SCAN+rVV10 gives trigonal CsRbMgCrH6 (space group P3m1) a net spin moment of 0.20 μ_B/atom.
SOGGA gives cubic HfRuFeGa (space group F-43m) a net spin moment of 0.21 μ_B/atom.